a free-standing (110) film of 8 cation layers cut from tetragonal (P42/nmc) Hf0.5Zr0.5O2, indexed on a 3.6 × 3.6 × 5.2 Å cell, Hf and Zr in alternate planes, in-plane lattice relaxed, with areas as cut, bare by r2SCAN+rVV10 (remark: not checked against measurements) => effective coordination number in cation layer 1 (counted from the surface, mean of both faces) 4.8, effective coordination number in cation layer 2 (counted from the surface, mean of both faces) 6.3, effective coordination number in cation layer 3 (counted from the surface, mean of both faces) 6.9, effective coordination number in cation layer 4 (counted from the surface, mean of both faces) 7.0